Simulation summary

Compound; Symmetry; Method; Shortest distance from Al to its first shell of neighbours [Å]; Longest distance from Al to its first shell of neighbours [Å]
CoCuAl5; Cm, monoclinic; PBEsol; 2.475; 3.037
AlB3N4; Pm, monoclinic; PBEsol; 1.822; 1.948
Ga3AlO6; Cm; PBE; 1.791; 1.824